According to PBEsol, CdSn3 (space group I4/mmm) (lattice fixed to that of InSn3) (remark: doubtful) has a N(E) within ~0.2 eV of EF of 0.521 states/eV per atom and an average band velocity magnitude at EF of 9.923 10⁵ m/s.